Calculated properties

Q: What does r²SCAN give for La5Th3Ge6 [R3]?
A: The magnetization M is 0.0 Bohr magnetons per atom.

Q: What does r2SCAN+rVV10 give for WMoS4 [P-6m2]?
A: The magnetization M is 0.0 Bohr magnetons per atom.

Q: What does r2SCAN+rVV10 give for scandium monotelluride [Fm-3m]?
A: The magnetization M is 0.0 Bohr magnetons per atom.

Q: What does r2SCAN+rVV10 give for RbSrMg2Sn2 [P4/nmm]?
A: The magnetization M is 0.0 Bohr magnetons per atom.

Task: estimate the r²SCAN result for ordered Zr0.5Ti1.5Si [Fmm2].
Answer: magnetization M 0.0 Bohr magnetons per atom

Task: estimate the GGA-PBEsol result for K2BeSnSe4 [I-42m].
Answer: magnetization M 0.0 Bohr magnetons per atom

Task: estimate the r²SCAN result for CuTa3S6 [Cmc21].
Answer: magnetization M 0.0 Bohr magnetons per atom

Task: estimate the r2SCAN+U result for FeVSi2O6 [Pbcn].
Answer: magnetization M 0.0 Bohr magnetons per atom

Task: estimate the r2SCAN+rVV10 result for MgAl2SiSb4 [I-4].
Answer: magnetization M 0.0 Bohr magnetons per atom

Q: What does r²SCAN give for Pd5Te [C2/m]?
A: The magnetization M is 0.0 Bohr magnetons per atom.

Task: estimate the r2SCAN+rVV10 result for CdInAsS [R3m].
Answer: magnetization M 0.0 Bohr magnetons per atom

Task: estimate the GGA-PBEsol result for LiRuAl2 [P4/mmm].
Answer: magnetization M 0.0 Bohr magnetons per atom

Task: estimate the r2SCAN+U result for FeSbO3 [R-3].
Answer: magnetization M 0.0 Bohr magnetons per atom

Q: What does r²SCAN give for Sc5As3 [Pnma]?
A: The magnetization M is 0.0 Bohr magnetons per atom.

Q: What does HSE06 give for B25C6N25 [P1]?
A: The magnetization M is 0.0 Bohr magnetons per atom.

Q: What does r²SCAN give for MgGe(BO3)2 [R-3]?
A: The magnetization M is 0.0 Bohr magnetons per atom.